As2BiHg4K (space group #99) was studied in HSE06, where its computed E_g equals 0.00 eV.
Within HSE06, Cs2PbSn2Te4 (space group #12) is found to have a computed E_g of 1.10 eV.
Within r²SCAN, the (010) surface of FLuO3Se (space group #11) (film 10.3 angstroms in thickness) is found to have a computed E_g of 4.16 eV.
Cs2MgSn (space group #63) was studied in BEEF-vdW, where its computed E_g equals 0.31 eV.
Within HISS, Ir8Ru3 (space group #12) is found to have a computed E_g of 0.00 eV.
lanthanum lutetium oxide (space group #148) was studied in DSH, where its computed E_g equals 6.51 eV. In the lab, LaLuO3 (perovskite, Pnma) shows an optical gap of 5.6 eV.
Cu3MnTe4 (space group #215) was studied in AM05, where its computed E_g equals 0.00 eV.
AsIrTe (space group #31) was studied in PBEsol, where its computed E_g equals 0.00 eV.
Within GFN1-xTB (tight binding), Pt5S4 (space group #14) is found to have a computed E_g of 0.00 eV.
The (110) surface of AgMgPdZr (space group #216) (film 9.3 angstroms in thickness) was studied in HSE06, where its computed E_g equals 0.00 eV.
Within LDA, IrZnZr2 (space group #11) is found to have a computed E_g of 0.00 eV.
Within HSE06, the (010) surface of N3WY (space group #40) (film 7.2 angstroms in thickness) is found to have a computed E_g of 2.83 eV.